N interstitial near the SiO2/Si3N4 interface, on the amorphous SiO2 side of interface 2 at 1.1 Å, 1 N + 1 Si neighbours in the +1 state and 3 Si in the -3 state by HSE06 (remark: one site in one model; the defect moves or rebonds away from this site) -> total spin magnetisation in charge state -3 0.00 Bohr magnetons, shortest bond length of the N atom, to Si, charge state -3 1.670 Å, q_IAO(N), charge state -3 -1.17 e
an O vacancy with added F near the interface of Si4O5N2 on Si(001), 0.6 Å into the amorphous Si4O5N2 from interface 1 by HSE06 (remark: one site in one model) -> total spin magnetisation in charge state +1 0.00 Bohr magnetons, shortest bond length of the F atom, to Si, charge state +1 1.600 Å, q_IAO(F), charge state +1 -0.54 e
substitutional Mo on the Al site near the interface of amorphous Al2O3 on monolayer MoS2, layer: amorphous Al2O3, distance from interface 1: 2.9 Å, bonded atoms: 4 O by HSE06+D3(BJ) (remark: one site in one model) -> total spin magnetisation in charge state +1 2 Bohr magnetons, shortest bond length of the Mo atom, to O, charge state +1 1.860 Å, q_IAO(Mo), charge state +1 1.64 e, Hirshfeld spin on the main spin-bearing atom, Mo, q = +1 1.59 Bohr magnetons
H interstitial close to the Si(111)/Si3N4 interface, d = 3.1 Å from interface 2 into a-Si3N4, bonding: 2 Si (q = +1), 1 Si (q = -1) by HSE06 (remark: one site in one model; the H stays a proton, with its electrons on the stack's own atoms) -> total spin magnetisation in charge state 0 1 Bohr magnetons, shortest bond length of the H atom, to N, charge state 0 1.000 Å, q_IAO(H), charge state 0 0.33 e, Hirshfeld spin on the main spin-bearing atom, Si, q = 0 0.26 Bohr magnetons
single F atom adsorbed on a free-standing 2H-WSe2 monolayer at +4% biaxial strain by HSE06 (remark: such sites, shapes and spins missed their lab check) -> M_tot (spin only, q = +1) 0.0 Bohr magnetons, d_min(F–Se) in charge state +1 1.76 Å, vertical distance of F above the outermost atomic plane, charge +1 1.47 Å, net Bader charge of F in the +1 charge state -0.61 e, M_tot (spin only, q = 0) 1 Bohr magnetons, d_min(F–Se) in charge state 0 1.98 Å
N-on-O substitutional defect near the amorphous HfO2/amorphous InGaZn4O7 heterointerface, mixed Hf/Zn coordination (2 Hf, 1 Zn), 0.2 Å inside a-InGaZn4O7 from interface 2 by HSE06 (remark: one site in one model) -> total spin magnetisation in charge state +3 0.00 Bohr magnetons, shortest bond length of the N atom, to O, charge state +3 1.412 Å, q_IAO(N), charge state +3 -0.17 e
interstitial H near the interface of SiO2 on relaxed Si0.25Ge0.75(001), on the amorphous SiO2 side of interface 2 at 1.0 Å, 1 Ge + 1 Si neighbours in the +1 state and 1 Si in the -1 state by HSE06 (remark: one site in one model) -> total spin magnetisation in charge state +1 0.00 Bohr magnetons, shortest bond length of the H atom, to Si, charge state +1 1.526 Å, q_IAO(H), charge state +1 -0.15 e
F on N's site with added H near the interface of SiO2 on the polar faces of GaN, distance from interface 1 3.2 Å, within GaN, (0001) Ga-face in contact with SiO2 by HSE06 (remark: one site in one model) -> total spin magnetisation in charge state +1 0.00 Bohr magnetons
interstitial O near the interfaces of the Si(001)/SiO2/HfO2 stack, 2.0 Å into the amorphous SiO2 from interface 2, the first interface of SiO2 with HfO2, bonded to 1 Hf + 1 Si at charge -2 by HSE06 (remark: one site in one model) -> total spin magnetisation in charge state -2 0.00 Bohr magnetons, shortest bond length of the O atom, to Si, charge state -2 1.636 Å, q_IAO(O), charge state -2 -0.89 e
one P atom on a suspended h-BN monolayer with a six-atom vacancy formed by removing one ring, in the landing configuration by r2SCAN+rVV10 -> total spin magnetic moment 1 Bohr magnetons
C on O's site with added H near the interface of amorphous SiO2 on amorphous InGaZnO4, 6.7 Å into the amorphous InGaZnO4 from interface 2 by HSE06 (remark: one site in one model; the passivant doesn't stay bonded at the defect) -> total spin magnetisation in charge state +5 0.00 Bohr magnetons
one S atom on free-standing monolayer h-BN with a four-atom hole (one N and its three neighbours), at the transition state for passing through by rev-vdW-DF2 on r2SCAN+rVV10 geometries (remark: bonds of the sheet break open; the top is no saddle, but the path's highest minimum) -> total spin magnetic moment 2 Bohr magnetons
interstitial H near the interface of pseudomorphic Ge on Si(001), bonded to 2 Ge (charge +1) or 1 Ge (charge -1), 7.3 Å into Ge from interface 1 by HSE06 (remark: one site in one model) -> total spin magnetisation in charge state +1 0.00 Bohr magnetons, shortest bond length of the H atom, to Ge, charge state +1 1.635 Å, q_IAO(H), charge state +1 -0.10 e
a Ge vacancy near the interface of SiO2 on Si0.75Ge0.25(110) strained to Si, 2.6 Å into the Si0.75Ge0.25 from interface 2, at a site bonded to 4 Si by HSE06 (remark: one site in one model) -> total spin magnetisation in charge state -1 1 Bohr magnetons, minimum Si–Si distance across the vacancy (q = -1) 2.58 Å, Hirshfeld spin on the main spin-bearing atom, Si, q = -1 0.33 Bohr magnetons
O vacancy with added N near the interface of amorphous Al2O3 on ZnO(11-20), d_int = 0.5 Å (in ZnO, from interface #1) by HSE06 (remark: one site in one model) -> total spin magnetisation in charge state +2 1 Bohr magnetons, shortest bond length of the N atom, to O, charge state +2 1.391 Å, q_IAO(N), charge state +2 -0.55 e, Hirshfeld spin on the main spin-bearing atom, N, q = +2 0.65 Bohr magnetons
Ni_Pt–V_Se complex in free-standing monolayer 1T-PtSe2 by HSE06 (remark: such sites, shapes and spins missed their lab check) -> M_tot (spin only, q = +1) 1 Bohr magnetons, d_min(Ni–Se) in charge state +1 2.39 Å, net Bader charge of Ni in the +1 charge state 0.56 e, d_min(Ni–Se) in charge state 0 2.39 Å, net Bader charge of Ni in the 0 charge state 0.58 e, d_min(Ni–Se) in charge state -1 2.38 Å
Si vacancy near the SiO2/relaxed Si0.5Ge0.5(001) interface, depth in Si0.5Ge0.5 = 4.9 Å relative to interface 2, first-shell neighbours 2×Ge, 2×Si by HSE06 (remark: one site in one model) -> total spin magnetisation in charge state +1 1 Bohr magnetons, minimum Si-Ge distance across the vacancy (q = +1) 2.91 Å, Hirshfeld spin on the main spin-bearing atom, Si, q = +1 0.47 Bohr magnetons
a Si vacancy near the interface of Si2N2O on Si(001), 5.2 Å into the Si from interface 1, at a site bonded to 4 Si by HSE06 (remark: one site in one model) -> total spin magnetisation in charge state -1 1 Bohr magnetons, minimum Si–Si distance across the vacancy (q = -1) 2.63 Å, Hirshfeld spin on the main spin-bearing atom, Si, q = -1 0.22 Bohr magnetons
threefold-coordinated Ge defect (bonded to three Ge) to which H is added, near the interface of GeO2 on (001)-oriented Ge, z = 1.5 Å into Ge, with z = 0 at interface 2 by HSE06 (remark: one site in one model) -> total spin magnetisation in charge state 0 0.00 Bohr magnetons
H_i near the a-Y2O3/a-SiO2 interface, 2.0 Å from interface 1 in a-SiO2, bonded to 1 O for q = +1 and to 1 Si for q = -1 by HSE06 (remark: one site in one model; the H stays a proton, with its electrons on the stack's own atoms) -> total spin magnetisation in charge state 0 1 Bohr magnetons, shortest bond length of the H atom, to O, charge state 0 0.964 Å, q_IAO(H), charge state 0 0.41 e, Hirshfeld spin on the main spin-bearing atom, Y, q = 0 0.25 Bohr magnetons
interstitial C defect in the near-interface region of an Al2O3/4H-SiC(0001) stack, Al2O3/4H-SiC(0001) Si-face interface 1, 3.1 Å into the amorphous Al2O3, neighbours 1 Al, 2 O at q = +2 and 4 Al at q = -4 by HSE06 (remark: one site in one model; its depth differs with its charge) -> total spin magnetisation in charge state +1 1 Bohr magnetons, shortest bond length of the C atom, to O, charge state +1 1.383 Å, q_IAO(C), charge state +1 -0.02 e, Hirshfeld spin on the main spin-bearing atom, C, q = +1 0.56 Bohr magnetons
individual B atom on a defect-free, free-standing trigonal prismatic (1H) WS2 monolayer, in the landing configuration by rev-vdW-DF2 on r2SCAN+rVV10 geometries (remark: bonds of the sheet break open) -> total spin magnetic moment 1 Bohr magnetons
Ti-on-Ga substitutional defect near the amorphous Al2O3/amorphous InGa3Zn2O8 heterointerface, layer: amorphous InGa3Zn2O8, distance from interface 1: 0.4 Å, bonded atoms: 4 O by HSE06 (remark: one site in one model) -> total spin magnetisation in charge state 0 1 Bohr magnetons, shortest bond length of the Ti atom, to O, charge state 0 1.869 Å, q_IAO(Ti), charge state 0 1.41 e, Hirshfeld spin on the main spin-bearing atom, Ti, q = 0 0.88 Bohr magnetons
an O vacancy with added N near the interface of SiO2 on the polar faces of 4H-SiC, 0.9 Å into the amorphous SiO2 from interface 1, the Si face, (0001), of 4H-SiC against SiO2 by HSE06 (remark: one site in one model; its rebonding leaves an atom further out short of a bond) -> total spin magnetisation in charge state +1 0.00 Bohr magnetons, shortest bond length of the N atom, to C, charge state +1 1.552 Å, q_IAO(N), charge state +1 -0.84 e
V_Al near the interfaces of Si3N4 on polar-terminated Al0.25Ga0.75N, 5.8 Å into the Al0.25Ga0.75N from interface 1, the metal face, (0001), of Al0.25Ga0.75N against Si3N4, site bonded to 4 N by HSE06 (remark: one site in one model; a broken-symmetry spin state) -> total spin magnetisation in charge state +1 2 Bohr magnetons, minimum N–N distance across the vacancy (q = +1) 3.50 Å, Hirshfeld spin on the main spin-bearing atom, N, q = +1 0.75 Bohr magnetons
Si dangling bond (backed by two O and one Si) with B in place of the Si near the interface of SiO2 on Si(111), d_int = 1.4 Å (in a-SiO2, from interface #1) by HSE06 (remark: one site in one model; its depth differs with its charge) -> total spin magnetisation in charge state +2 0.00 Bohr magnetons, shortest bond length of the B atom, to O, charge state +2 1.334 Å, q_IAO(B), charge state +2 0.76 e
O_i near the a-Al2O3/a-SiO2 interface, in a-Al2O3, 0.5 Å from interface 2, nearest neighbours 1 O + 1 Si (q = +1) and 1 Al + 1 Si (q = -2) by HSE06 (remark: one site in one model; the defect moves or rebonds away from this site) -> total spin magnetisation in charge state -2 0.00 Bohr magnetons, shortest bond length of the O atom, to Si, charge state -2 1.573 Å, q_IAO(O), charge state -2 -0.94 e
Sn-on-Ga substitutional defect near the amorphous HfO2/amorphous InGa3Zn2O8 heterointerface, layer: amorphous InGa3Zn2O8, distance from interface 1: 1.4 Å, bonded atoms: 5 O by HSE06 (remark: one site in one model) -> total spin magnetisation in charge state +1 0.00 Bohr magnetons, shortest bond length of the Sn atom, to O, charge state +1 2.024 Å, q_IAO(Sn), charge state +1 1.70 e
O vacancy near the interface between amorphous HfO2 and monolayer WS2, HfO2 on top, layer: amorphous HfO2, distance from interface 2: 6.1 Å, bonded atoms: 3 Hf by HSE06+D3(BJ) (remark: one site in one model) -> total spin magnetisation in charge state +2 0.00 Bohr magnetons, minimum Hf–Hf distance across the vacancy (q = +2) 3.85 Å
Ga on Si's site near the interface of Si3N4 on the polar faces of GaN, 4.0 Å into the amorphous Si3N4 from interface 1, the Ga face, (0001), of GaN against Si3N4, at a site bonded to 4 N by HSE06 (remark: one site in one model) -> total spin magnetisation in charge state -1 0.00 Bohr magnetons, shortest bond length of the Ga atom, to N, charge state -1 1.832 Å, q_IAO(Ga), charge state -1 0.88 e
Ga vacancy near the interface between Al2SiO5 and GaN(0001), 0.8 Å into the GaN from interface 1 (Ga-face (0001) GaN against Al2SiO5), site bonded to 3 N + 1 O by HSE06 (remark: one site in one model; the defect moves or rebonds away from this site) -> total spin magnetisation in charge state +3 0.00 Bohr magnetons, minimum N–N distance across the vacancy (q = +3) 1.10 Å
N-on-O substitutional defect near the amorphous Al2O3/amorphous InGaZnO4 heterointerface, mixed In/Zn coordination (2 In, 2 Zn), 1.8 Å inside a-InGaZnO4 from interface 2 by HSE06 (remark: one site in one model) -> total spin magnetisation in charge state +4 1 Bohr magnetons, shortest bond length of the N atom, to O, charge state +4 1.279 Å, q_IAO(N), charge state +4 -0.07 e, Hirshfeld spin on the main spin-bearing atom, N, q = +4 0.47 Bohr magnetons